Simulation summary

At the PBEsol level, layered hexagonal (held flat) GaN with Lu on 8.33% of the cation sites (clamped to the wurtzite phase's (0001) plane at -3% biaxial strain, one quasi-random Ga44Lu4N48 cell) (remark: not checked against measurements) shows an energy relative to the wurtzite film of 597.3 meV per formula unit.
According to r2SCAN+rVV10, planar-constrained hexagonal h-AlN with 33.3% of the cations replaced by Sc (wz (0001) in-plane lattice, ε∥ = +3%, 1 SQS, Al₃₂Sc₁₆N₄₈) (remark: not checked against measurements) has an energy relative to the wurtzite film of 65.3 meV per formula unit.
According to HSE06 on r2SCAN+rVV10 geometries, planar-constrained hexagonal h-AlN with 33.3% of the cations replaced by Gd (wz (0001) in-plane lattice, ε∥ = +1%, 1 SQS, Al₃₂Gd₁₆N₄₈) (remark: not checked against measurements) has an energy relative to the wurtzite film of 323.6 meV per formula unit.
At the LDA level, layered hexagonal (held flat) GaN with Sc on 33.3% of the cation sites (clamped to the wurtzite phase's (0001) plane at -2% biaxial strain, one quasi-random Ga32Sc16N48 cell) (remark: not checked against measurements) shows an energy relative to the wurtzite film of 442.8 meV per formula unit.
According to r²SCAN, layered hexagonal (held flat) ZnO with Mg on 50% of the cation sites (clamped to the wurtzite phase's (0001) plane at -1% biaxial strain, one quasi-random Zn24Mg24O48 cell) (remark: not checked against measurements) has an energy relative to the wurtzite film of 237.9 meV per formula unit.
According to PBEsol, planar-constrained hexagonal h-Al₀.₇₅Sc₀.₂₅N with 16.7% of the cations replaced by Ga (wz (0001) in-plane lattice, ε∥ = -3%, 1 SQS, Al₂₈Sc₁₂Ga₈N₄₈) (remark: not checked against measurements) has an energy relative to the wurtzite film of 531.0 meV per formula unit.
At the HSE06 on r2SCAN+rVV10 geometries level, planar-constrained hexagonal h-AlN with 41.7% of the cations replaced by Sc (wz (0001) in-plane lattice, ε∥ = +3%, 1 SQS, Al₂₈Sc₂₀N₄₈) (remark: not checked against measurements) shows an energy relative to the wurtzite film of 30.0 meV per formula unit.
According to LDA, planar-constrained hexagonal h-AlN with 8.33% of the cations replaced by Gd (wz (0001) in-plane lattice, ε∥ = +3%, 1 SQS, Al₄₄Gd₄N₄₈) (remark: not checked against measurements) has an energy relative to the wurtzite film of 190.4 meV per formula unit.